tetragonal Nb3MoCo12 in P4/mmm, +2% biaxial strain parallel to (001) / PBE / lattice parameter a: 7.383 Å / unit cell dimension c: 3.550 Å / calculated density: 9.284 g/cm³ / mean distance to the closest neighbouring atom: 2.545 Å / shortest Mo–X distance (X in the first shell): 2.528 Å / longest Mo bond length in the first coordination shell: 2.574 Å
monoclinic Al4P2AsSb in Cm / GFN1-xTB (tight binding) / GH: 29.59 GPa / Hill-averaged Young's modulus: 77.36 GPa / Poisson's ratio (Hill): 0.307 / Vickers hardness (empirical model): 4.468 GPa / polycrystalline P-wave velocity: 5.562 km/s / speed of sound (shear waves, polycrystal): 2.934 km/s
orthorhombic Sc2YAlN4 in Pmmm, under 5 GPa pressure / PBEsol / lattice parameter a: 3.114 Å / lattice constant b: 4.552 Å / unit cell dimension c: 6.249 Å / calculated density: 4.908 g/cm³ / mean distance to the closest neighbouring atom: 2.157 Å
orthorhombic Zn3STe2 in C222, -1.2% biaxial strain parallel to (001) / PBE / effective mass of electrons: 0.10 m₀